formula & symmetry & case & theory & work function [eV] \\
\hline
Mo$_5$C$_2$ & C2/c & (001) surface plane & DFT (PBEsol) & 4.1 \\